First-principles data

Co2Al2Ge [P-3m1], neutral Al-on-Ge antisite (AlGe), 30-atom supercell, referenced to the pure elements by HSE06 hybrid DFT (remark: doubtful: it includes the strain energy of another functional's geometry) => E_form -0.17 eV